DFT results

tetragonal Ga5RhY (space group P4/mmm); r2SCAN; electrons per atom (filled shells, Ga 4p) 1.9; band centre from the Fermi level (filled shells, Ga 4p) -3.64 eV
orthorhombic Al4PdNiY2 (space group Amm2); r2SCAN; electrons per atom (filled shells, Al 3p) 2.3; band centre from the Fermi level (filled shells, Al 3p) -2.79 eV